Simulation summary

| Crystal | Space group | System | Functional | Lowest q = 0 optical phonon frequency ν_opt (minus sign if imaginary) [cm^-1] |
|---|---|---|---|---|
| Pt2PdSb2 | No. 166 | -2% uniaxial strain along [1-100] | r²SCAN | 66.67 |